Computed values

Compound  Space group  Theory  ε∞  Refractive index  n_max − n_min  sub-gap reflectivity R  Electronic dipole polarizability [Å³ per formula unit]
monoclinic Ni1 O7 P2  P2₁, monoclinic  HSE06  5.08  2.25  0.432  0.148  15.6